Calculated properties

Calculations on the transition state for O diffusion into Si-terminated PtSi(011) (lattice parameters b < a < c, 1.3 O atoms per nm², connecting the favoured on-surface site and the favoured site in the top 2.37 Å) with rev-vdW-DF2 (remark: the saddle leads to a state with a displaced host atom) yield a lower of the two O vibrational frequencies perpendicular to the path (host atoms fixed) of 438 cm^-1 and an O vib. freq. (fixed host, higher of 2 modes ⊥ to path) of 622 cm^-1.

Calculations on surface-bound atomic oxygen on ruthenium (10-10) (O coverage 4.3 atoms/nm² (3 per cell), most weakly bound adatom at its most stable site, the rest staying adsorbed) with rev-vdW-DF2 yield a ν_min(O) (lowest of 3 modes, fixed host) of 318 cm^-1, an O vib. freq. (fixed host, 2nd highest of 3 modes) of 341 cm^-1 and a vibrational wavenumber of O in the frozen host (highest of its three modes) of 535 cm^-1.

With r2SCAN, we obtain for a single O atom inserted into amorphous Ta39Al14N47 (in one cell, at the highest saddle of the easiest endless path, with nearby atoms Al 1.90, Al 1.94, Ta 1.99 Å away) (remark: a learned potential made the glass; no mode is imaginary here, as the unstable one also moves the host) an oxygen vibrational wavenumber in the fixed host (lowest of three modes) of 231 cm^-1, an intermediate of the three vibrational eigenfrequencies of the O atom in a static host of 525 cm^-1 and a vibrational frequency ν_max of O (highest of 3 modes, fixed host) of 596 cm^-1.

Calculations on an extra O atom in amorphous Mo36Si18N46 (in one cell, at the most stable site, with nearby atoms Si 1.62, Si 1.64, N 2.56 Å away) with r2SCAN (remark: a most stable site has a host atom moved to another place, and a lower one may have been missed; a learned potential made the glass) yield an oxygen vibrational wavenumber in the fixed host (lowest of three modes) of 255 cm^-1, an intermediate of the three vibrational eigenfrequencies of the O atom in a static host of 493 cm^-1 and a vibrational frequency ν_max of O (highest of 3 modes, fixed host) of 926 cm^-1.

Calculations on atomic O at the stepped Rh(211) surface (O coverage 5.6 atoms/nm² (4 per cell), most weakly bound adatom at its most stable site, the rest staying adsorbed) with rev-vdW-DF2 yield a ν_min(O) (lowest of 3 modes, fixed host) of 234 cm^-1, an O vib. freq. (fixed host, 2nd highest of 3 modes) of 359 cm^-1 and a vibrational wavenumber of O in the frozen host (highest of its three modes) of 482 cm^-1.